Simulation summary

We ran transition-state theory on r2SCAN+rVV10 on the reaction MoCl5 → MoCl4* + Cl* on Ru(0001)-(1×1)-H with H in fcc sites (1.01 nm² cell, gas at 10 Pa) (remark: this method missed its lab check on sticking probabilities; another reaction may be faster) and found that its decadic logarithm of the reverse reaction rate constant, k in s⁻¹, at 250 °C is 4.7.
We ran transition-state theory on HSE06-D3(BJ)//r2SCAN+rVV10 on the reaction N-H* + MoCl5 → N-MoCl4* + HCl at a full inhibitor layer of 2,2,6,6-tetramethyl-3,5-heptanedione (enol) (bound by Hthd + NH2* → C11H19O2* + NH3; 1.7 per nm²) on a-Si3N4 surface bearing 4.3 NH2 groups and 4.3 NH groups per nm² (1.16 nm² cell, gas at 10 Pa) (remark: not checked against measurements; a higher saddle may lie on the way; from a constrained structure, not a true saddle; its edge-sharing tetrahedra may be unusually reactive; one patch of a glass that a learned potential made; the by-product is still bonded; the slab has a lower form; with estimated vibrations) and found that its decadic logarithm of the reverse reaction rate constant, k in s⁻¹, at 400 °C is 11.3.
When the reaction SiH4 → SiH3* + H* on bare Cu(111) surface (0.88 nm² cell, gas at 10 Pa) is calculated with transition-state theory on rev-vdW-DF2//r2SCAN+rVV10 (remark: this method missed its lab check on sticking probabilities; the saddle may be that of another motion), the decadic logarithm of the reverse reaction rate constant, k in s⁻¹, at 250 °C is 8.3 and the log10 of the reactive sticking coefficient at 250 °C is -0.7.
We ran transition-state theory on r2SCAN+rVV10 on the reaction Ru(dmpd)2 → C14H21Ru* + H* (by C-H scission; Ru(dmpd)2 = bis(2,4-dimethylpentadienyl)ruthenium) on bare Mo(110) surface (1.12 nm² cell, gas at 10 Pa) (remark: this method missed its lab check on sticking probabilities) and found that its decadic logarithm of the reverse reaction rate constant, k in s⁻¹, at 250 °C is -3.5 and its log10 of the reactive sticking coefficient at 250 °C is 0.0.
When the reaction O-H* + RuO4 → O-RuO3(OH)* on NH2/OH/NH-terminated amorphous Si2N2O (1.7, 3.4 and 3.4 groups/nm², respectively) (1.18 nm² cell, gas at 10 Pa) is calculated with transition-state theory on rev-vdW-DF2//r2SCAN+rVV10 (remark: this method missed its lab check on sticking probabilities; its edge-sharing tetrahedra may be unusually reactive; one patch of a glass that a learned potential made; the slab has a lower form), the decadic logarithm of the reverse reaction rate constant, k in s⁻¹, at 250 °C is 11.2.
When the reaction O-H* + WF6 → O-WF5* + HF at a full inhibitor layer of bis(dimethylamino)dimethylsilane (bound by SiMe2(NMe2)2 + H* → SiC4H12N* + C2H7N; 1.8 per nm²), less one molecule per cell, on amorphous Al2O3 film surface with an areal OH density of 7.2/nm² (1.11 nm² cell, gas at 10 Pa) is calculated with transition-state theory on r2SCAN+rVV10 (remark: not checked against measurements; one patch of a glass that a learned potential made; other bonds change too; the slab has a lower form; with estimated vibrations), the decadic logarithm of the reverse reaction rate constant, k in s⁻¹, at 400 °C is 1.2, the E_A (Arrhenius) for volatile product desorption at 400 °C is 0.72 eV, the log10 of the prefactor of desorption of the gaseous product in s⁻¹ at 400 °C is 15.7 and the log10(k_des/s⁻¹) of the gaseous product at 400 °C is 10.4.
We ran transition-state theory on r2SCAN+rVV10 on the reaction O-H* + Ru(PhEt)(Et-chd) → O-Ru(PhEt)(Et-chd·H)* (Ru(PhEt)(Et-chd) = (1-ethyl-1,4-cyclohexadiene)(ethylbenzene)ruthenium) at a full inhibitor layer of acetic acid (bound by AcOH + OH* → C2H3O2* + H2O; 3.4 per nm²), less one molecule per cell, on amorphous SiO2 film surface with an areal OH density of 4.1/nm² (1.45 nm² cell, gas at 10 Pa) (remark: not checked against measurements; a spectator ligand has slipped on or left its metal; an unconfirmed saddle; one patch of a glass that a learned potential made; the slab has a lower form; with estimated vibrations) and found that its decadic logarithm of the reverse reaction rate constant, k in s⁻¹, at 250 °C is 6.4.
When the reaction MoCl5 → MoCl4* + Cl* at a full inhibitor layer of iodoethane (bound by EtI → C2H4* + I* + ½ H2; 2.7 per nm²), less one molecule per cell, on bare W(110) surface (1.48 nm² cell, gas at 10 Pa) is calculated with transition-state theory on optB88-vdW//r2SCAN+rVV10 (remark: not checked against measurements; an unconfirmed saddle; its electronic state is in doubt; the inhibitors move aside, over an unknown barrier; the reference layer relaxed to a lower form; with estimated vibrations), the decadic logarithm of the reverse reaction rate constant, k in s⁻¹, at 400 °C is 11.1.
We ran transition-state theory on optB88-vdW//r2SCAN+rVV10 on the reaction [C2H5O]* + Hf(NMe2)4 → NMe2* + [C2H5O]Hf(NMe2)3 (Hf(NMe2)4 = tetrakis(dimethylamido)hafnium) at a full inhibitor layer of ethanol (bound by EtOH → C2H5O* + ½ H2; 6.7 per nm²), less one molecule per cell, on bare TiN(100) slab (1.78 nm² cell, gas at 10 Pa) (remark: not checked against measurements; other bonds change too; with estimated vibrations) and found that its decadic logarithm of the reverse reaction rate constant, k in s⁻¹, at 250 °C is -8.5.
We ran transition-state theory on HSE06-D3(BJ)//r2SCAN+rVV10 on the reaction O-H* + Hf(OtBu)4 → O-Hf(OtBu)3* + tBuOH (Hf(OtBu)4 = tetrakis(tert-butoxo)hafnium) at a full inhibitor layer of (dimethylamino)trimethylsilane (bound by SiMe3(NMe2) + H* → SiC3H9* + C2H7N; 2.5 per nm²) on amorphous HfO2 film surface with an areal OH density of 6.7/nm² (1.19 nm² cell, gas at 10 Pa) (remark: not checked against measurements; a surface atom is drawn up, over an unknown barrier; from a constrained structure, not a true saddle; one patch of a glass that a learned potential made; the top may be a constrained point on the way into the layer; with estimated vibrations) and found that its decadic logarithm of the reverse reaction rate constant, k in s⁻¹, at 250 °C is 10.2 and its log10 of the reactive sticking coefficient at 250 °C is -16.4.
We ran transition-state theory on rev-vdW-DF2//r2SCAN+rVV10 on the reaction N-H* + HfI4 → N-HfI3* + HI on AlN(0001), with NH2 on three in four of the top Al atoms and NH3 on the rest (1.00 nm² cell, gas at 10 Pa) (remark: this method missed its lab check on sticking probabilities; the adsorbed by-product has given its proton to another atom; the polar slab has an unscreened field) and found that its decadic logarithm of the reverse reaction rate constant, k in s⁻¹, at 250 °C is 10.3.
When the reaction MoO2Cl2 → MoO2Cl* + Cl* on bare NiAl(110) slab (0.92 nm² cell, gas at 10 Pa) is calculated with transition-state theory on rev-vdW-DF2//r2SCAN+rVV10 (remark: this method missed its lab check on sticking probabilities; a higher saddle may lie on the way), the decadic logarithm of the reverse reaction rate constant, k in s⁻¹, at 250 °C is 11.0.